Simulation summary

DFT-PBE run on B1 SiC (remark: doubtful: it includes the strain energy of another functional's geometry) finished: relative energy E_rel (reference: P3m1 structure) = 739.6 meV/atom
DFT (LDA) run on Mg3ZnO4 (space group #65) finished: relative energy E_rel (reference: P3m1 structure) = -92.79 meV/atom
PET-OMAD-S (machine-learned potential) run on AgSn (space group #194) finished: relative energy E_rel (reference: P3m1 structure) = -62.04 meV/atom
rigid-ion Morse (force field) run on CoZnO2 (space group #166), initialized in the C2/m phase finished: relative energy E_rel (reference: P3m1 structure) = -66.45 meV/atom